Simulation summary

[DFT (r2SCAN)] Ta-Al compound TaAl (P-6m2, hexagonal), (11-20) surface plane, film thickness 4.4 Å (remark: doubtful: it includes the strain energy of another functional's geometry): surface formation energy = 2.1 J m⁻²
[SevenNet-l3i5 (machine-learned potential)] ScAlO3 (scandium aluminum oxide) (C2/m, monoclinic), (100) surface plane, film thickness 6.2 Å: surface formation energy = 0.5 J m⁻²
[DFT-PBE] HfNiGeSi (P21/m), (010) surface, 3.7 Å film (remark: doubtful: it includes the strain energy of another functional's geometry): surface formation energy = 1.5 J m⁻²
[DFT-PBEsol] Nb2AsP (Imm2, orthorhombic), (010) surface plane, film thickness 5.1 Å (remark: doubtful: it includes the strain energy of another functional's geometry): surface formation energy = 2.8 J m⁻²
[DFT-PBEsol] Bi2O2S (I4/mmm, tetragonal), (100) surface plane, film thickness 5.7 Å: surface formation energy = 0.9 J m⁻²
[WC] hcp Rh (P63/mmc), (0001) surface, 6.5 Å film (remark: doubtful: it includes the strain energy of another functional's geometry): surface formation energy = 2.4 J m⁻²
[DFT-PBE] InBeN (indium beryllium nitride) (Cmce, orthorhombic), (001) surface plane, film thickness 10.1 Å (remark: doubtful: it includes the strain energy of another functional's geometry): surface formation energy = 1.3 J m⁻²
[LAK] NbN (niobium nitride) (I41md, tetragonal), (110) surface plane, film thickness 7.1 Å (remark: doubtful: it includes the strain energy of another functional's geometry): surface formation energy = 2.5 J m⁻²
[SevenNet-0 (machine-learned potential)] NaLuS2 (R-3m), (11-20) surface, 5.7 Å film: surface formation energy = 0.9 J m⁻²
[PET-OMAD-S (machine-learned potential)] half-Heusler ScPdSb, (110) surface plane, film thickness 4.4 Å: surface formation energy = 1.3 J m⁻²
[DFT (r2SCAN)] AuGa (Pnma), (010) surface, 3.7 Å film (remark: doubtful: it includes the strain energy of another functional's geometry): surface formation energy = 0.9 J m⁻²
[DFT (r2SCAN)] rock-salt SrS (Fm-3m, cubic), (110) surface plane, film thickness 4.2 Å: surface formation energy = 0.8 J m⁻²